Task: estimate the r2SCAN meta-GGA result for NbV3C2As2 [P3m1].
Answer: 4d orbital population per Nb atom (occupied states) 4.2, 3d orbital population per V atom (occupied states) 3.9, occupied V 3d band center relative to the Fermi level -2.94 eV, 2p orbital population per C atom (occupied states) 3.3, occupied C 2p band center relative to the Fermi level -4.60 eV and 4s orbital population per As atom (occupied states) 1.6